Relaxed structures from a DFT study of the aqueous cleavage of the W-O bond of WO2(OH)-OWO2OH (a cluster model of WO3) by H2PO4⁻; 3 further explicit waters

They can include metastable forms and fragments. Learned potentials proposed many of the starting structures.

An intermediate (10 H, 14 O, 1 P and 2 W atoms, charge -1, singlet), relaxed in B3LYP-D4 in a continuum of water:
27
pbc="F F F"
O 3.204 -1.563 -1.315
W 2.591 -0.871 0.157
O -2.73 -1.034 -2.243
O 3.946 -0.023 0.833
O 1.608 0.608 -0.63
W 0.021 1.526 -1.056
O -0.524 0.586 -2.421
O 0.551 3.015 -1.773
O 0.543 -1.977 -0.317
O -0.946 0.117 0.491
P -2.241 0.975 0.61
O -2.64 1.447 1.956
O -3.439 0.2 -0.059
O -1.786 2.135 -0.384
O 2.668 -2.401 1.343
O 0.675 2.545 0.986
O 1.237 -0.115 1.92
H 0.288 -0.08 1.624
H 0.462 -2.138 -1.271
H 1.997 -3.087 1.199
H -3.2 -0.301 -0.91
H -2.472 -1.95 -2.052
H -1.883 -0.555 -2.405
H 0.029 3.108 1.441
H 0.987 1.896 1.644
H -0.217 -1.393 -0.083
H 1.271 -0.671 2.715

An intermediate (10 H, 14 O, 1 P and 2 W atoms, charge -1, singlet), relaxed in B3LYP-D4 in a continuum of water:
27
pbc="F F F"
O 3.562 0.587 1.482
W 1.83 0.569 1.601
O 1.477 -0.597 2.863
O 1.685 2.226 2.61
O 1.387 -0.588 0.133
W 0.399 -2.02 -0.671
O -1.24 -3.045 -0.875
O 0.762 -1.684 -2.36
O 1.429 -3.367 -0.301
O -1.17 -0.356 -0.76
P -1.329 0.725 -1.833
O -0.572 1.988 -1.587
O -0.994 0.07 -3.24
O -2.864 1.128 -1.962
O 1.641 2.044 -0.147
O -0.482 0.942 1.509
O -0.39 -2.152 1.524
H -0.736 1.866 1.356
H -0.284 -0.628 -3.133
H 0.832 2.502 2.978
H 0.176 -1.67 2.173
H -2.025 -2.51 -1.073
H 1.726 2.969 0.132
H -0.861 0.441 0.742
H 0.8 1.996 -0.695
H -3.47 0.383 -2.118
H -1.292 -1.817 1.654

The products' complex (10 H, 14 O, 1 P and 2 W atoms, charge -1, singlet), relaxed in B3LYP-D4 in a continuum of water:
27
pbc="F F F"
O 3.108 1.072 0.385
W 3.19 -0.621 -0.124
O 4.852 -1.06 -0.475
O 2.118 -0.952 -1.661
O 2.599 -1.621 1.221
W -1.083 1.265 -1.085
O -0.626 2.91 -0.817
O -2.613 1.608 -2.191
O 0.08 0.671 -2.245
O -0.172 0.455 0.49
P 0.048 0.642 2.016
O 1.236 1.67 2.163
O 0.53 -0.751 2.56
O -1.163 1.109 2.743
O -0.082 -2.66 -0.878
O -1.991 -0.839 -1.114
O -2.687 1.509 0.549
H -3.049 0.845 -2.605
H 1.406 -0.305 -1.922
H 1.99 1.508 1.513
H 1.336 -1.133 2.076
H 0.738 -2.185 -1.127
H 0.048 -2.9 0.053
H -1.297 -1.557 -0.992
H -2.695 -1.022 -0.471
H -3.492 0.972 0.47
H -2.331 1.371 1.467

The reactants' complex (10 H, 14 O, 1 P and 2 W atoms, charge -1, singlet), relaxed in B3LYP-D4 in a continuum of water:
27
pbc="F F F"
O -2.005 -1.476 2.184
W -1.486 -2.151 0.642
O -2.269 -3.697 0.419
O 0.27 -2.412 0.682
O -1.961 -0.967 -0.792
W -1.38 0.06 -2.245
O -2.128 -0.525 -3.691
O 0.353 -0.098 -2.426
O -1.843 1.835 -2.052
O 3.111 1.565 1.387
P 2.085 0.729 0.728
O 2.304 0.724 -0.831
O 2.154 -0.743 1.278
O 0.592 1.206 0.889
O -0.393 3.313 -0.586
O 1.379 -2.79 -1.924
O -0.637 0.71 3.055
H -0.014 2.646 0.033
H -1.274 2.478 -1.467
H 1.553 0.385 -1.397
H 1.401 -1.374 1.03
H -0.903 3.925 -0.033
H -1.145 -0.113 2.837
H 0.128 1.013 1.793
H 1.032 -2.778 -1.01
H 1.101 -1.923 -2.272
H -0.027 0.458 3.766

The reactants' complex (10 H, 14 O, 1 P and 2 W atoms, charge -1, singlet), relaxed in B3LYP-D4 in a continuum of water:
27
pbc="F F F"
O 2.787 2.379 1.858
W 1.502 1.904 0.761
O -0.026 2.561 1.363
O 1.847 2.592 -0.848
O 1.409 0.04 0.665
W 0.883 -1.828 0.605
O -0.273 -3.306 1.076
O 0.966 -2.012 -1.14
O 2.34 -2.569 1.18
O -1.193 0.818 -1.715
P -0.346 0.819 -2.938
O 0.388 -0.547 -3.178
O -1.133 1.078 -4.289
O 0.685 1.984 -3.013
O -1.515 0.628 2.538
O -1.185 -0.889 0.296
O 0.389 -1.228 2.78
H -1.512 -0.367 1.065
H -1.813 0.414 -4.498
H 0.597 -1.11 -2.359
H -0.308 -0.521 2.856
H -1.216 -3.185 0.88
H -1.07 1.45 2.215
H -1.187 -0.259 -0.48
H -2.225 0.895 3.14
H 1.146 2.236 -2.123
H 0.063 -1.979 3.302
